{"formula": "GaP (F-43m) with Sc on 3.12% of the Ga sites (7.7×10²⁰ cm⁻³)", "case": "periodic array of neutral dopants, at the undoped r2SCAN lattice, no spin-orbit coupling", "xc": "LAK on r2SCAN geometries", "remark": "not checked against measurements", "shift on doping of the lowest level into which the conduction band edge splits [eV]": -0.180, "spectral weight of the lowest level into which the conduction band edge splits [%]": 59, "shift on doping of the second-lowest level into which the conduction band edge splits [eV]": 0.081, "spectral weight of the second-lowest level into which the conduction band edge splits [%]": 21, "shift on doping of the third-lowest level into which the conduction band edge splits [eV]": 0.451, "spectral weight of the third-lowest level into which the conduction band edge splits [%]": 9}
{"formula": "2H-MoS2:Br (P63/mmc, [Br] = 5.8×10²⁰ cm⁻³, 1.56% of S sites)", "case": "3D bulk layered phase, charge-neutral ordered dopants, undoped r2SCAN+rVV10 cell, dopant site with only a mirror plane (m), no spin-orbit", "xc": "r2SCAN on r2SCAN+rVV10 geometries", "remark": "not checked against measurements; another form is close in energy, and other methods may prefer it", "shift on doping of the lowest level into which the conduction band edge splits (majority spin) [eV]": -0.370, "spectral weight of the lowest level into which the conduction band edge splits (majority spin) [%]": 13, "shift on doping of the second-lowest level into which the conduction band edge splits (majority spin) [eV]": -0.058, "spectral weight of the second-lowest level into which the conduction band edge splits (majority spin) [%]": 53, "shift on doping of the third-lowest level into which the conduction band edge splits (majority spin) [eV]": 0.077, "spectral weight of the third-lowest level into which the conduction band edge splits (majority spin) [%]": 29}
{"formula": "GaAlAs2 (space group P-4m2) with 12.5% of the Ga atoms replaced by Zn (1.4×10²¹ cm⁻³)", "case": "non-SOC calculation, ordered alloy host at its undoped r2SCAN lattice constants, periodic neutral impurity array", "xc": "HSE06 on r2SCAN geometries", "remark": "not checked against measurements", "shift on doping of the lowest level into which the conduction band edge splits [eV]": 0.053, "spectral weight of the lowest level into which the conduction band edge splits [%]": 50, "shift on doping of the second-lowest level into which the conduction band edge splits [eV]": 0.288, "spectral weight of the second-lowest level into which the conduction band edge splits [%]": 46}
{"formula": "Ti-substituted rutile GeO2 (P42/mnm) ([Ti] = 7.5×10²⁰ cm⁻³, 2.08% of Ge sites)", "case": "periodic charge-neutral doping, pristine r2SCAN lattice constants, SOC not included", "xc": "LAK on r2SCAN geometries", "remark": "not checked against measurements", "shift on doping of the lowest level into which the conduction band edge splits [eV]": 0.030, "spectral weight of the lowest level into which the conduction band edge splits [%]": 8, "shift on doping of the second-lowest level into which the conduction band edge splits [eV]": 0.099, "spectral weight of the second-lowest level into which the conduction band edge splits [%]": 89}
{"formula": "InP (F-43m) with N replacing 1.56% of the P atoms (3.1×10²⁰ cm⁻³)", "case": "neutral dopants in a periodic supercell, lattice constants fixed at the undoped r2SCAN+rVV10 values, without SOC", "xc": "LAK on r2SCAN geometries", "remark": "not checked against measurements", "shift on doping of the lowest level into which the conduction band edge splits [eV]": -0.360, "spectral weight of the lowest level into which the conduction band edge splits [%]": 57, "shift on doping of the second-lowest level into which the conduction band edge splits [eV]": 0.310, "spectral weight of the second-lowest level into which the conduction band edge splits [%]": 40}
{"formula": "BP (F-43m) with C replacing 1.56% of the B atoms (6.7×10²⁰ cm⁻³)", "case": "periodic charge-neutral doping, pristine r2SCAN lattice constants, SOC not included", "xc": "TASK on r2SCAN geometries", "remark": "not checked against measurements", "shift on doping of the lowest level into which the conduction band edge splits [eV]": -0.114, "spectral weight of the lowest level into which the conduction band edge splits [%]": 81, "shift on doping of the second-lowest level into which the conduction band edge splits [eV]": 0.059, "spectral weight of the second-lowest level into which the conduction band edge splits [%]": 13}
{"formula": "SiGe (F-43m) with S on 6.25% of the Si sites (1.5×10²¹ cm⁻³)", "case": "ordered alloy, periodic array of neutral dopants, at the undoped r2SCAN lattice, site symmetry -43m, no spin-orbit coupling", "xc": "HSE06 on r2SCAN geometries", "remark": "not checked against measurements; another form is close in energy, and other methods may prefer it; its carriers are neither clearly free nor bound; the conduction band edge is ill-defined", "shift on doping of the lowest level into which the conduction band edge splits [eV]": -0.447, "spectral weight of the lowest level into which the conduction band edge splits [%]": 49, "shift on doping of the second-lowest level into which the conduction band edge splits [eV]": 0.161, "spectral weight of the second-lowest level into which the conduction band edge splits [%]": 44}
{"formula": "selenium-doped cubic BN (space group F-43m), 6.25% N-site substitution, 5.3×10²¹ cm⁻³", "case": "periodic charge-neutral doping, pristine r2SCAN lattice constants, SOC not included", "xc": "TASK on r2SCAN geometries", "remark": "not checked against measurements", "shift on doping of the lowest level into which the conduction band edge splits [eV]": -1.028, "spectral weight of the lowest level into which the conduction band edge splits [%]": 31, "shift on doping of the second-lowest level into which the conduction band edge splits [eV]": -0.192, "spectral weight of the second-lowest level into which the conduction band edge splits [%]": 66}
{"formula": "GaP (F-43m) with O on 6.25% of the P sites (1.5×10²¹ cm⁻³)", "case": "periodic array of neutral dopants, at the undoped r2SCAN lattice, no spin-orbit coupling", "xc": "HSE06 on r2SCAN geometries", "remark": "not checked against measurements", "shift on doping of the lowest level into which the conduction band edge splits (minority spin) [eV]": -0.788, "spectral weight of the lowest level into which the conduction band edge splits (minority spin) [%]": 10, "shift on doping of the second-lowest level into which the conduction band edge splits (minority spin) [eV]": 0.115, "spectral weight of the second-lowest level into which the conduction band edge splits (minority spin) [%]": 82}
{"formula": "4H-SiC (P63mc) with V on 1.56% of the Si sites (7.6×10²⁰ cm⁻³)", "case": "periodic array of neutral dopants, site beside 4 C (quasi-cubic), at the undoped r2SCAN lattice, site symmetry m, no spin-orbit coupling", "xc": "LAK on r2SCAN geometries", "remark": "not checked against measurements; another form is close in energy, and other methods may prefer it", "shift on doping of the lowest level into which the conduction band edge splits (minority spin) [eV]": -0.133, "spectral weight of the lowest level into which the conduction band edge splits (minority spin) [%]": 36, "shift on doping of the second-lowest level into which the conduction band edge splits (minority spin) [eV]": -0.027, "spectral weight of the second-lowest level into which the conduction band edge splits (minority spin) [%]": 29, "shift on doping of the third-lowest level into which the conduction band edge splits (minority spin) [eV]": 0.043, "spectral weight of the third-lowest level into which the conduction band edge splits (minority spin) [%]": 13}
{"formula": "2H-WSe2 (P63/mmc) doped on the Se site to Br/(Br + Se) = 6.25% (2.0×10²¹ cm⁻³)", "case": "layered bulk, neutral dopants in a periodic supercell, undoped r2SCAN+rVV10 lattice parameters, without SOC", "xc": "HSE06 on r2SCAN+rVV10 geometries", "remark": "not checked against measurements", "shift on doping of the lowest level into which the conduction band edge splits [eV]": -0.504, "spectral weight of the lowest level into which the conduction band edge splits [%]": 26, "shift on doping of the second-lowest level into which the conduction band edge splits [eV]": -0.232, "spectral weight of the second-lowest level into which the conduction band edge splits [%]": 38, "shift on doping of the third-lowest level into which the conduction band edge splits [eV]": -0.127, "spectral weight of the third-lowest level into which the conduction band edge splits [%]": 19}
{"formula": "Mg-doped 4H-SiC (P6₃mc, 1.56% of C sites substituted, 7.6×10²⁰ cm⁻³)", "case": "neutral charge state, periodic dopant images, hexagonal site coordinated by 4 Si, cell held at the pristine r2SCAN lattice, point symmetry m (Cs), SOC neglected", "xc": "TASK on r2SCAN geometries", "remark": "not checked against measurements; another form is close in energy, and other methods may prefer it", "shift on doping of the lowest level into which the conduction band edge splits (minority spin) [eV]": -1.564, "spectral weight of the lowest level into which the conduction band edge splits (minority spin) [%]": 9, "shift on doping of the second-lowest level into which the conduction band edge splits (minority spin) [eV]": 0.037, "spectral weight of the second-lowest level into which the conduction band edge splits (minority spin) [%]": 58, "shift on doping of the third-lowest level into which the conduction band edge splits (minority spin) [eV]": 0.229, "spectral weight of the third-lowest level into which the conduction band edge splits (minority spin) [%]": 7}
{"formula": "2H-MoS2 (P63/mmc) with Cl on 6.25% of the S sites (2.3×10²¹ cm⁻³)", "case": "bulk layered crystal, periodic array of neutral dopants, at the undoped r2SCAN+rVV10 lattice, site symmetry 3m, no spin-orbit coupling", "xc": "LAK on r2SCAN+rVV10 geometries", "remark": "not checked against measurements; another form is close in energy, and other methods may prefer it; its carriers are neither clearly free nor bound; the conduction band edge is ill-defined", "shift on doping of the lowest level into which the conduction band edge splits (majority spin) [eV]": -0.685, "spectral weight of the lowest level into which the conduction band edge splits (majority spin) [%]": 14, "shift on doping of the second-lowest level into which the conduction band edge splits (majority spin) [eV]": -0.212, "spectral weight of the second-lowest level into which the conduction band edge splits (majority spin) [%]": 38, "shift on doping of the third-lowest level into which the conduction band edge splits (majority spin) [eV]": -0.160, "spectral weight of the third-lowest level into which the conduction band edge splits (majority spin) [%]": 17}
{"formula": "zirconium-doped cubic SrTiO3 (space group Pm-3m), 12.5% Ti-site substitution, 2.1×10²¹ cm⁻³", "case": "periodic charge-neutral doping, pristine r2SCAN lattice constants, SOC not included", "xc": "TASK on r2SCAN geometries", "remark": "not checked against measurements; forms that distort the whole host were lower", "shift on doping of the lowest level into which the conduction band edge splits [eV]": 0.062, "spectral weight of the lowest level into which the conduction band edge splits [%]": 70, "shift on doping of the second-lowest level into which the conduction band edge splits [eV]": 0.433, "spectral weight of the second-lowest level into which the conduction band edge splits [%]": 27}
{"formula": "Te-doped InGaZnO4 (R3m, 11.1% of Ga sites substituted, 1.4×10²¹ cm⁻³)", "case": "ordered uncharged dopants of point symmetry m, crystal with separate gallium and zinc layers, r2SCAN-optimized lattice of the undoped material, spin-orbit effects ignored", "xc": "DFT-r2SCAN", "remark": "not checked against measurements; another form is close in energy, and other methods may prefer it; the conduction band edge is ill-defined", "shift on doping of the lowest level into which the conduction band edge splits (minority spin) [eV]": -1.513, "spectral weight of the lowest level into which the conduction band edge splits (minority spin) [%]": 31, "shift on doping of the second-lowest level into which the conduction band edge splits (minority spin) [eV]": 0.502, "spectral weight of the second-lowest level into which the conduction band edge splits (minority spin) [%]": 64}
{"formula": "silicon-doped cubic SrTiO3 (space group Pm-3m), 12.5% Ti-site substitution, 2.1×10²¹ cm⁻³", "case": "periodic charge-neutral doping, pristine r2SCAN lattice constants, SOC not included", "xc": "HSE06 on r2SCAN geometries", "remark": "not checked against measurements", "shift on doping of the lowest level into which the conduction band edge splits [eV]": 0.052, "spectral weight of the lowest level into which the conduction band edge splits [%]": 76, "shift on doping of the second-lowest level into which the conduction band edge splits [eV]": 0.353, "spectral weight of the second-lowest level into which the conduction band edge splits [%]": 17}